crystal  symmetry  theory  result
KGdO2  P63/mmc  DFT-r2SCAN  heat of formation -2.91 eV/atom
Ba2InGa  Amm2  DFT-r2SCAN  worst-axis ρ_0λ 67.3 ×10⁻¹⁶ Ω m²
cubic double perovskite Cs2AgSbI6  -  r2SCAN+rVV10  electric field gradient V_zz at Cs 0.00 ×10²¹ V/m²; electric field gradient V_zz at Ag 0.00 ×10²¹ V/m²; electric field gradient V_zz at Sb 0.00 ×10²¹ V/m²; electric field gradient V_zz at I 50.3 ×10²¹ V/m²; EFG asymmetry parameter η at the I site 0.00; magnitude of C_Q(I) 836 MHz
Ba3BiSb  P21/c  r2SCAN+rVV10  V/N 45.1 Å³/atom
Ta2CuGa3  P63/mmc  DFT-r2SCAN  V/N 14.6 Å³/atom
EuHgSn  P63mc  DFT-r2SCAN  5s orbital population per Sn atom (occupied states) 1.4; tin 5s band centre (filled states only, Fermi level at zero) -7.69 eV; 5p orbital population per Sn atom (occupied states) 3.2; tin 5p band centre (filled states only, Fermi level at zero) -2.44 eV
Mg5PtIn  P4/mmm  DFT-r2SCAN  interband imaginary permittivity ε″ at 0.5 eV 55; interband imaginary permittivity ε″ at 0.75 eV 51; interband imaginary permittivity ε″ at 1 eV 32; interband imaginary permittivity ε″ at 1.25 eV 27; interband imaginary permittivity ε″ at 1.5 eV 27; interband imaginary permittivity ε″ at 2 eV 21
BiBr2Cl  C2/m  r2SCAN+rVV10  m_e*[010] 0.50 m_0; electron effective mass at 4° from the a axis 0.70 m_0; electron m* at 4° relative to the a–b plane normal 4.6 m_0
Ba4SnTe5  I4/mmm  r2SCAN+rVV10  average electron effective mass 0.24 m_0
Gd2Zn2SbAsO2  P4mm  DFT-r2SCAN  magnitude of C_Q(Sb) 119 MHz; highest pure quadrupole resonance frequency of antimony 35.6 MHz; electric field gradient V_zz at As 0.03 ×10²¹ V/m²; EFG asymmetry parameter η at the As site 0.00; magnitude of C_Q(As) 0.229 MHz; highest pure quadrupole resonance frequency of arsenic 0.115 MHz
Na2Se·5H2O  Cmcm  r2SCAN+rVV10  hole eff. mass (a direction) 2.6 m_0; effective hole mass along the crystallographic c axis 4.5 m_0; hole effective mass along b 44 m_0
NbFe4Pt  F-43m  DFT-r2SCAN  real part of the dielectric function at 633 nm -0.31; ε″(633 nm) 29
Pu2BrCl3  C2/m  r2SCAN+rVV10  magnetization M 2.00 μB per atom
FeCo4Al  C2/m  DFT-r2SCAN  stiffness coefficient c46 2.0 GPa
BiAuSeS  R3m  r2SCAN+rVV10  V/N 29.8 Å³/atom
Cu3O2(AsF6)  C2/m  r2SCAN+U+rVV10  shortest As–F bond length 1.74 Å; shortest Cu–O bond length 1.80 Å